isolated Ca⁰–Ba⁰ atom pair, lowest-energy state found, separate α and β spatial orbitals; scalar-relativistic r2SCAN; S² expectation value at an internuclear distance of 1.3 Å: 6.01; S² expectation value at an internuclear distance of 1.4 Å: 6.01; S² expectation value at an internuclear distance of 1.5 Å: 2.22; S² expectation value at an internuclear distance of 1.6 Å: 2.07; S² expectation value at an internuclear distance of 1.8 Å: 2.01; S² expectation value at an internuclear distance of 2 Å: 2.02